Calculated properties

Compound & Symmetry & System & Theory & Remark & Result & experiment \\
\hline
calcium nickel copper germanide Ca2Ni3CuGe2 & No. 156 & - & HSE06 & - & V/N 17.8 Å³ per atom & - \\
La-Zn-Al compound La4Zn2Al & No. 166 & - & r²SCAN & - & V/N 28.9 Å³ per atom & - \\
AsGa2In2P2Sb & No. 5 & 1/1 SL & TASK & - & CBM effective mass 0.09 mₑ & - \\
zinc tin telluride ZnSnTe2 & No. 166 & 1/1 SL & HSE06 & - & calculated band-gap energy 0.00 eV & - \\
At4BaSr & No. 164 & 1/1 SL & r2SCAN+rVV10 & - & CBM effective mass 0.25 mₑ & - \\
Au-In-Sn compound Au2InSn & No. 187 & 3/3 SL & PET-OMAD-S (machine-learned potential) & - & shear modulus (VRH average) 22.35 GPa; aggregate Young's modulus Y (VRH) 61.59 GPa; Poisson's ratio (Voigt–Reuss–Hill average) 0.378; longitudinal wave velocity of the polycrystalline aggregate 3.114 km s⁻¹; polycrystalline transverse sound velocity 1.379 km s⁻¹; Debye temperature from elastic wave velocities 164.9 K & - \\
molybdenum boride Mo2B3 & No. 63 & - & r²SCAN & - & V/N 9.4 Å³ per atom & - \\
Fe2CuCo2NiCdGa & Pmm2 & 1 + 1 superlattice & PBEsol & - & V/N 12.1 Å³ per atom & - \\
calcium zinc cadmium phosphide Ca2ZnCdP2 & No. 8 & 1/1 SL & PET-OMat-S (machine-learned potential) & - & shear modulus (VRH average) 27.81 GPa; aggregate Young's modulus Y (VRH) 70.83 GPa; Γ-point frequency of the computational cell's topmost phonon branch 264.0 cm⁻¹; Poisson's ratio (Voigt–Reuss–Hill average) 0.274; longitudinal wave velocity of the polycrystalline aggregate 4.825 km s⁻¹; polycrystalline transverse sound velocity 2.693 km s⁻¹ & - \\
Ti-Nb-Cu-Al compound TiNbCu4Al2 & No. 123 & 1/1 SL & r²SCAN & - & magnetic moment 0.10 μB/atom & - \\
Hf-Ti-In compound Hf2Ti2In & No. 47 & 1/1 SL & PBEsol & - & density of states N(E) averaged over approximately EF ± 0.4 eV 1.246 states/eV per atom & - \\
strontium lead tin oxide Sr3Pb3Sn2O2 & No. 166 & 2/2 SL & r2SCAN+rVV10 & doubtful: it includes the strain energy of another functional's geometry & enthalpy of formation -1.08 eV per atom & - \\
nickel platinum oxide NiPtO4 & No. 164 & 2/2 SL & r²SCAN & - & hole effective mass (harmonic mean over directions) 2.437 mₑ & - \\
Ta-Nb-In compound TaNb2In & No. 10 & 1/1 SL & PBEsol & - & V/N 19.0 Å³ per atom & - \\
Au2Ba2CdMg4Zn & No. 99 & 2/2 SL & r²SCAN & - & V/N 26.4 Å³ per atom & - \\
In3AsSb2 & F222 & - & r²SCAN & - & density of states N(E) averaged over approximately EF ± 0.4 eV 0.392 states/eV per atom & - \\
Mn-Ni-Al compound MnNiAl2 & No. 123 & - & LDA & - & V/N 11.7 Å³ per atom & - \\
palladium platinum nickel silicide PdPt2NiSi2 & No. 156 & - & PBEsol & - & V/N 14.0 Å³ per atom & - \\
tantalum niobium boride TaNbB4 & No. 191 & 1/1 SL & r²SCAN & doubtful & elastic stiffness constant C12 140.3 GPa & - \\
Ba-Mg-Co-Pt compound Ba2Mg4CoPt & No. 12 & 2/2 SL & PBEsol & - & density 5.164 g/cc; average nearest-neighbor distance ⟨dNN⟩ 2.829 Å; unit-cell edge length a 11.33 Å; unit-cell parameter b 4.380 Å; c-axis length 16.22 Å; conventional unit cell angle β 90.03 ° & - \\
zinc cadmium selenide ZnCdSe2 & No. 156 & 3/3 SL & PBEsol & - & bulk modulus B 57 GPa & - \\
Ti-Al-Ru compound TiAlRu & No. 47 & 1/1 SL & PBEsol & - & V/N 14.2 Å³ per atom & - \\
Sr2MgZnP2F2 & P21/m & 2 + 2 superlattice & PBEsol & - & photon energy at which the absorption coefficient reaches 10 μm⁻¹ 2.729 eV; R(589 nm) 27.16 %; refractive index at 589 nm 3.176; k (589 nm) 0.032; refractive index at 193 nm 0.814; k (193 nm) 1.878 & - \\
Cr-Fe-Ir compound CrFeIr6 & No. 123 & 1/1 SL & LDA & - & magnetic moment 0.29 μB/atom & - \\
silver indium gallium oxide Ag2InGaO4 & No. 10 & 1/1 SL & LDA & - & CBM effective mass 0.30 mₑ & - \\
Ta-Mn-Ni compound TaMnNi2 & No. 139 & - & rSCAN & - & V/N 12.6 Å³ per atom & - \\
cobalt copper fluoride CoCuF4 & No. 113 & 2/2 SL & PBEsol & - & magnetic moment 0.67 μB/atom & - \\
L12 TiZn3 & No. 221 & - & r²SCAN & - & density 6.931 g/cc; average nearest-neighbor distance ⟨dNN⟩ 2.744 Å; unit-cell edge length a 3.881 Å; mean interatomic distance between zinc and its 12 nearest neighbouring atoms 2.744 Å & a = 3.94 Å (L1_2) \\
Hf-Sc-Nb compound HfScNb2 & No. 35 & - & r²SCAN & - & density of states N(E) averaged over approximately EF ± 0.4 eV 1.405 states/eV per atom & - \\
AgAuHfHgLi2 & No. 6 & 1/1 SL & rVV10 & - & density of states N(E) averaged over approximately EF ± 0.4 eV 0.422 states/eV per atom & - \\
gold silver sulfide AuAg2S2 & No. 139 & - & MS0 & - & density of states N(E) averaged over approximately EF ± 0.4 eV 0.204 states/eV per atom & - \\
CaLaCu2Si2Ge2 & Cm & 2 + 2 superlattice & PET-OMat-S (machine-learned potential) & - & shear modulus (VRH average) 35.98 GPa; aggregate Young's modulus Y (VRH) 93.37 GPa; Poisson's ratio (Voigt–Reuss–Hill average) 0.298; longitudinal wave velocity of the polycrystalline aggregate 4.768 km s⁻¹; polycrystalline transverse sound velocity 2.559 km s⁻¹; Debye temperature from elastic wave velocities 317.9 K & - \\